First-principles data

InAl3As2Sb2 (R3m) / r2SCAN meta-GGA / volume per atom: 27.5 Å³ per atom
NaAlSbH (P63mc) / HSE06 hybrid DFT / volume per atom: 22.4 Å³ per atom